In2GaAs2Sb (space group Pmm2), Sn substituting for Ga (next to 4 As), 1 in 4; r2SCAN+SOC (remark: doubtful: it includes the strain energy of another functional's geometry); energy of substitution: 1.0 eV